SOGGA run on Rh3Ta, (0001)-oriented slab, around 11 Å in thickness finished: N(E) within ~0.2 eV of EF = 0.960 states/eV per atom
r2SCAN run on tetragonal GaTi (I4_1/amd), (001) surface plane, 14.4-Å-thick slab finished: N(E) within ~0.2 eV of EF = 0.570 states/eV per atom
r²SCAN+SOC run on LuIrSn (P-62m), (10-10) surface, 6.4 Å film finished: N(E) within ~0.2 eV of EF = 0.799 states/eV per atom
r²SCAN+SOC run on tetragonal CdBa2 (I4/mmm) finished: N(E) within ~0.2 eV of EF = 0.992 states/eV per atom, average Fermi velocity = 4.283 10⁵ m/s
PBEsol run on orthorhombic CuV3 (Cmmm), (010) surface plane, 9.7-Å-thick slab finished: N(E) within ~0.2 eV of EF = 1.094 states/eV per atom
HISS run on Hf10Ga6C (P-31m), (11-20) surface, 7.9 Å film finished: N(E) within ~0.2 eV of EF = 0.538 states/eV per atom
r2SCAN run on hexagonal Hg2Yb (P6/mmm), (10-11) surface plane, 10.6-Å-thick slab (remark: doubtful) finished: N(E) within ~0.2 eV of EF = 1.324 states/eV per atom
HSE12s+SOC run on orthorhombic MoTa3Si2 (Fmm2), (110) surface plane, 4.3-Å-thick slab finished: N(E) within ~0.2 eV of EF = 0.515 states/eV per atom